Computed values

rev-vdW-DF2 run on reaction Co(tmeda)Cl2* → CoCl2* + tmeda* on Si-terminated CoSi2(111) precovered with 6.1 I per nm², 1.49 nm² cell, tmeda: tetramethylethylenediamine (remark: this method missed its lab check on clean surfaces' barriers; the layer rearranges into a higher form than its reference, and a lower one may exist; the search may have missed a lower arrangement of the layer; getting through the layer probably has a higher barrier) finished: transition-state level on the energy profile, with the gas-phase reactant as zero = -0.14 eV